Simulation summary

crystal	symmetry	theory	remark	E_form [eV/atom]	experimental value
AgCuSn2	P3m1	r2SCAN	-	0.3	-
OsC2	Pmmn	LDA	doubtful: it includes the strain energy of another functional's geometry	1.0	-
NaLi2Sb	Fm-3m	PBEsol	-	-0.6	-
CaNiH3	Pm-3m	r2SCAN	-	-0.5	-
scheelite-type strontium molybdate(VI)	-	LDA	-	-2.9	formation enthalpy -370.3 kcal/mol, or -2.676 eV/atom (298 K)
BeAl2Rh3	P-3m1	PBEsol	-	-1.0	-
TiRhNiAl	P4mm	MACE-MPA-0 (machine-learned potential)	-	-0.7	-
Mo3Ag	Pm-3m	MACE-MPA-0 (machine-learned potential)	-	0.4	-